First-principles data

Compound  Space group  Case  Method  Remark  Result
the gas-phase reaction Zr(N(CH3)2)4 + Si(NH2)4 → Zr(NHSi(NH2)3)(N(CH3)2)3 + HN(CH3)2  -  second reactant: a molecular model of an amino group; surface modeled: silicon nitride  ωB97X-D3(BJ)  -  H-N bond length in the second product (bond formed by the reaction) 1.01 Å; BO_Mayer(H–N) of the new bond in product 2 0.98
product complex of the gas-phase reaction Ti(N(CH3)2)4 + Si(OH)(NH2)3 → Ti(OSi(NH2)3)(N(CH3)2)3 + HN(CH3)2  -  singlet; second reactant: a molecular model of a silanol on nitride; surface modeled: silicon nitride  ωB97X-D3(BJ)  -  r_H–N (bond formed during the reaction) 1.01 Å; H-N Mayer bond order (bond formed by the reaction) 0.94
transition state of the gas-phase protolysis Ti(N(CH3)2)4 + NH3 → Ti(N(CH3)2)3(NH2) + HN(CH3)2  -  singlet path  ωB97X-D3(BJ)  -  H···N separation in the nascent bond 1.28 Å; Mayer bond order of the forming H-N bond 0.43
transition state of the gas-phase reaction MoOF4 + cyclo[NHSiH2NHSiH2] → Mo(cyclo[NSiH2NHSiH2])(OH)F4  -  singlet path; second reactant: a molecular model of a silazane ring of two Si; surface modeled: silicon nitride  ωB97X-D3(BJ)  -  interatomic distance R(H-N) of the cleaving bond 1.50 Å; bond order (Mayer) of the H–N bond undergoing cleavage 0.21; Mo···N separation in the nascent bond 2.09 Å; Mayer bond order of the forming Mo-N bond 0.78; H···O separation in the nascent bond 1.09 Å; Mayer bond order of the forming H-O bond 0.68
transition state of the gas-phase addition Mo((CH3)3CN)2(N(CH3)2)2 + NH3 → Mo((CH3)3CNH)((CH3)3CN)(N(CH3)2)2(NH2)  -  singlet path  ωB97X-D3(BJ)  -  interatomic distance R(H-N) of the cleaving bond 1.37 Å; bond order (Mayer) of the H–N bond undergoing cleavage 0.40; Mo···N separation in the nascent bond 2.36 Å; Mayer bond order of the forming Mo-N bond 0.54; H···N separation in the nascent bond 1.21 Å; Mayer bond order of the forming H-N bond 0.49
transition state of the gas-phase reaction HN(CH3)2 + Si(NH2)4 → NH3 + Si(NH2)3(N(CH3)2)  -  singlet path; second reactant: a molecular model of an amino group; surface modeled: silicon nitride  ωB97X-D3(BJ)  -  interatomic distance R(H-N) of the cleaving bond 1.26 Å; bond order (Mayer) of the H–N bond undergoing cleavage 0.45; interatomic distance R(Si-N) of the cleaving bond 2.07 Å; bond order (Mayer) of the Si–N bond undergoing cleavage 0.67; H···N separation in the nascent bond 1.32 Å; Mayer bond order of the forming H-N bond 0.47
the gas-phase reaction HfCl4 + cyclo[NHSiH2NHSiH2] → Hf(cyclo[NSiH2NHSiH2])Cl3 + HCl  -  second reactant: a molecular model of a silazane ring of two Si; surface modeled: silicon nitride  ωB97X-D3(BJ)  a structure keeps a stray imaginary mode  d(H–N) of the reacting bond in the second reactant 1.00 Å; Mayer bond order of the second reactant's reacting hydrogen–nitrogen bond 0.96
transition state of the gas-phase reaction Ru(cymene) + Si(NH2)4 → RuH(NHSi(NH2)3)(cymene)  -  triplet path; second reactant: a molecular model of an amino group; surface modeled: silicon nitride; cymene: p-cymene  ωB97X-D3(BJ)  another of the model's groups binds in the highest saddle, which may lie too low  interatomic distance R(H-N) of the cleaving bond 1.49 Å; bond order (Mayer) of the H–N bond undergoing cleavage 0.35; Ru···H separation in the nascent bond 1.65 Å; Mayer bond order of the forming Ru-H bond 0.60; Ru···N separation in the nascent bond 2.04 Å; Mayer bond order of the forming Ru-N bond 0.58
Al  Fm-3m  H-N pair (interstitial H and interstitial N), 108-site supercell  DFT-r2SCAN  -  H–N interatomic distance (most energetically favourable geometry identified) 2.30 Å
the gas-phase reaction Ru(cyclo[CHCHCHCHN])(EtCp) + Si(NH2)4 → Ru(NHSi(NH2)3)(EtCp) + cyclo[CHCHCHCHNH]  -  second reactant: a molecular model of an amino group; surface modeled: silicon nitride  ωB97X-D3(BJ)  -  H-N bond length in the second product (bond formed by the reaction) 1.00 Å; BO_Mayer(H–N) of the new bond in product 2 0.99
transition state of the gas-phase reaction Hf(N(CH3)2)3Cp + SiH3NHSiH3 → Hf(N(SiH3)2)(N(CH3)2)2Cp + HN(CH3)2  -  singlet path; second reactant: a molecular model of an imide bridge; surface modeled: silicon nitride  ωB97X-D3(BJ)  -  H···N separation in the nascent bond 1.40 Å; Mayer bond order of the forming H-N bond 0.33
product complex of the gas-phase protolysis Cu(iPr-amd) + HCOOH → Cu(HCOO) + HiPr-amd  -  singlet; HiPr-amd: N,N'-diisopropylacetamidine, iPr-amd: N,N'-diisopropylacetamidinate  ωB97X-D3(BJ)  -  r_H–N (bond formed during the reaction) 1.03 Å; H-N Mayer bond order (bond formed by the reaction) 0.93
addition reaction MoO2I2 + NH3 → Mo(NH2O)(OH)I2 in the gas phase  -  -  ωB97X-D3(BJ)  -  H···N distance for the cleaved bond in the product 3.88 Å; Mayer bond order of the broken H-N bond in the product 0.00; length of the new hydrogen–oxygen bond in the reaction product 0.97 Å; H–O Mayer bond order in the product (new bond) 0.93; length of the new nitrogen–oxygen bond in the reaction product 1.41 Å; N–O Mayer bond order in the product (new bond) 0.95
the gas-phase reaction Ti(N(CH3)2)4 + cyclo[NHSiH2NHSiH2] → Ti(cyclo[NSiH2NHSiH2])(N(CH3)2)3 + HN(CH3)2  -  second reactant: a molecular model of a silazane ring of two Si; surface modeled: silicon nitride  ωB97X-D3(BJ)  a structure keeps a stray imaginary mode  d(H–N) of the reacting bond in the second reactant 1.00 Å; Mayer bond order of the second reactant's reacting hydrogen–nitrogen bond 0.96
reactant complex of the gas-phase reaction Si(CH3)3(NHSi(CH3)3) + SiF(OH)(OSiH3)2 → Si(CH3)3(OSiF(OSiH3)2) + Si(CH3)3(NH2)  -  singlet; second reactant: a molecular model of a silanol beside a fluoride; surface modeled: silica  ωB97X-D3(BJ)  -  r_H–N (bond formed during the reaction) 1.79 Å; H-N Mayer bond order (bond formed by the reaction) 0.14
NH3 + SiCl(OSiH3)3 → HCl + Si(NH2)(OSiH3)3 transition state (gas phase)  -  singlet path; second reactant: a molecular model of a chloride; surface modeled: silica  ωB97X-D3(BJ)  -  interatomic distance R(H-N) of the cleaving bond 1.03 Å; bond order (Mayer) of the H–N bond undergoing cleavage 0.89; interatomic distance R(Si-Cl) of the cleaving bond 2.68 Å; bond order (Mayer) of the Si–Cl bond undergoing cleavage 0.41; H···Cl separation in the nascent bond 2.17 Å; Mayer bond order of the forming H-Cl bond 0.13
WOF4 + N2H4 → W(NH2NH)(OH)F4 addition transition state in the gas phase  -  singlet path  ωB97X-D3(BJ)  -  interatomic distance R(H-N) of the cleaving bond 1.33 Å; bond order (Mayer) of the H–N bond undergoing cleavage 0.38; W···N separation in the nascent bond 2.17 Å; Mayer bond order of the forming W-N bond 1.21; H···O separation in the nascent bond 1.20 Å; Mayer bond order of the forming H-O bond 0.52
product complex of the gas-phase reaction Zr(N(CH3)2)4 + Si(NH2)4 → Zr(NHSi(NH2)3)(N(CH3)2)3 + HN(CH3)2  -  singlet; second reactant: a molecular model of an amino group; surface modeled: silicon nitride  ωB97X-D3(BJ)  -  r_H–N (bond formed during the reaction) 1.01 Å; H-N Mayer bond order (bond formed by the reaction) 0.93
transition state of the gas-phase protolysis Si(CH3)3(N(CH3)2) + HCOOH → Si(CH3)3(OCHO) + HN(CH3)2  -  singlet path  ωB97X-D3(BJ)  -  H···N separation in the nascent bond 1.03 Å; Mayer bond order of the forming H-N bond 0.89
product complex of the gas-phase silylation Ir(Me-amd)(CO)2 + SiH4 → Ir(SiH3)(CO)2 + HMe-amd  -  singlet; HMe-amd: N,N'-dimethylacetamidine, Me-amd: N,N'-dimethylacetamidinate  ωB97X-D3(BJ)  -  r_H–N (bond formed during the reaction) 1.02 Å; H-N Mayer bond order (bond formed by the reaction) 0.92
the reactant complex of the gas-phase reaction Ru(dmbd)(CO)2 + Si(NH2)(OSiH3)3 → RuH(NHSi(OSiH3)3)(dmbd)(CO)2  -  singlet; second reactant: a molecular model of an amino group on oxide; surface modeled: silicon oxynitride; dmbd: 2,3-dimethylbutadiene  ωB97X-D3(BJ)  -  d(H–N) for the bond broken by the reaction 1.01 Å; hydrogen-nitrogen bond order from Mayer analysis for the bond that the reaction breaks 0.91; r_Ru–H (bond formed during the reaction) 2.72 Å; Ru-H Mayer bond order (bond formed by the reaction) 0.03; r_Ru–N (bond formed during the reaction) 2.26 Å; Ru-N Mayer bond order (bond formed by the reaction) 0.34
gas-phase reaction HN(CH3)2 + Si(NH2)(OSiH3)3 → NH3 + Si(OSiH3)3(N(CH3)2)  -  second reactant: a molecular model of an amino group on oxide; surface modeled: silicon oxynitride  ωB97X-D3(BJ)  -  reacting H-N bond length in reactant 1 1.01 Å; Mayer's bond order for the reacting hydrogen-nitrogen bond in the first-listed reactant 0.98; d(Si–N) of the reacting bond in the second reactant 1.70 Å; Mayer bond order of the second reactant's reacting silicon–nitrogen bond 1.31; Hirshfeld partial charge on Si at the reaction site of the second reactant 0.58 e
transition state of the gas-phase reaction CoCp(CO) + Si(NH2)4 → CoH(NHSi(NH2)3)Cp(CO)  -  triplet path; second reactant: a molecular model of an amino group; surface modeled: silicon nitride  ωB97X-D3(BJ)  -  interatomic distance R(H-N) of the cleaving bond 1.75 Å; bond order (Mayer) of the H–N bond undergoing cleavage 0.17; Co···H separation in the nascent bond 1.46 Å; Mayer bond order of the forming Co-H bond 0.68; Co···N separation in the nascent bond 1.88 Å; Mayer bond order of the forming Co-N bond 0.82
reactant complex of the gas-phase reaction Ti(N(CH3)2)4 + Si(OH)(NH2)3 → Ti(OSi(NH2)3)(N(CH3)2)3 + HN(CH3)2  -  singlet; second reactant: a molecular model of a silanol on nitride; surface modeled: silicon nitride  ωB97X-D3(BJ)  -  r_H–N (bond formed during the reaction) 1.90 Å; H-N Mayer bond order (bond formed by the reaction) 0.06
transition state of the gas-phase reaction Mo(N(CH3)2)4 + SiH3NHSiH3 → Mo(N(SiH3)2)(N(CH3)2)3 + HN(CH3)2  -  singlet path; second reactant: a molecular model of an imide bridge; surface modeled: silicon nitride  ωB97X-D3(BJ)  -  H···N separation in the nascent bond 1.33 Å; Mayer bond order of the forming H-N bond 0.39
product complex of the gas-phase reaction Hf(N(CH3)2)4 + cyclo[NHSiH2NHSiH2] → Hf(cyclo[NSiH2NHSiH2])(N(CH3)2)3 + HN(CH3)2  -  singlet; second reactant: a molecular model of a silazane ring of two Si; surface modeled: silicon nitride  ωB97X-D3(BJ)  -  r_H–N (bond formed during the reaction) 1.02 Å; H-N Mayer bond order (bond formed by the reaction) 0.93
VOCl3 + NH3 → V(NH2)(OH)Cl3 addition transition state in the gas phase  -  singlet path  ωB97X-D3(BJ)  -  interatomic distance R(H-N) of the cleaving bond 1.57 Å; bond order (Mayer) of the H–N bond undergoing cleavage 0.19; V···N separation in the nascent bond 2.03 Å; Mayer bond order of the forming V-N bond 0.91; H···O separation in the nascent bond 1.08 Å; Mayer bond order of the forming H-O bond 0.64
transition state of the gas-phase reaction Si(CH3)3(NHSi(CH3)3) + Si(OH)(CH3)(OSiH3)2 → Si(CH3)(OSiH3)2(OSi(CH3)3) + Si(CH3)3(NH2)  -  singlet path; second reactant: a molecular model of a silanol beside a methyl; surface modeled: a low-k organosilicate  ωB97X-D3(BJ)  -  H···N separation in the nascent bond 1.05 Å; Mayer bond order of the forming H-N bond 0.81
the product complex of the gas-phase reaction Ti(N(CH3)2)4 + C6H5OH → Ti(OC6H5)(N(CH3)2)3 + HN(CH3)2  -  singlet; second reactant: a molecular model of a phenolic hydroxyl; surface modeled: an oxidised carbon mask, or a resist  ωB97X-D3(BJ)  -  r_H–N (bond formed during the reaction) 1.01 Å; H-N Mayer bond order (bond formed by the reaction) 0.94
gas-phase reaction Si(CH3)2(N(CH3)2)2 + SiH3NHSiH3 → Si(CH3)2(N(CH3)2)(N(SiH3)2) + HN(CH3)2  -  second reactant: a molecular model of an imide bridge; surface modeled: silicon nitride  ωB97X-D3(BJ)  -  H-N bond length in the second product (bond formed by the reaction) 1.01 Å; BO_Mayer(H–N) of the new bond in product 2 0.98
product complex for NH3 + SiF(OSiH3)3 → HF + Si(NH2)(OSiH3)3 in the gas phase  -  singlet; second reactant: a molecular model of a fluoride; surface modeled: silica  ωB97X-D3(BJ)  -  d(H–N) for the bond broken by the reaction 1.64 Å; hydrogen-nitrogen bond order from Mayer analysis for the bond that the reaction breaks 0.15; d(Si–F) for the bond broken by the reaction 3.16 Å; silicon-fluorine bond order from Mayer analysis for the bond that the reaction breaks 0.08; r_H–F (bond formed during the reaction) 0.97 Å; H-F Mayer bond order (bond formed by the reaction) 0.83
vapor-phase addition reaction between Nb((CH3)3CN)(N(CH3)2)3 and NH3 that yields Nb((CH3)3CNH)(N(CH3)2)3(NH2)  -  -  ωB97X-D3(BJ)  -  H···N distance for the cleaved bond in the product 2.46 Å; Mayer bond order of the broken H-N bond in the product 0.00; length of the new niobium–nitrogen bond in the reaction product 2.01 Å; Nb–N Mayer bond order in the product (new bond) 1.17; length of the new hydrogen–nitrogen bond in the reaction product 1.01 Å; H–N Mayer bond order in the product (new bond) 0.94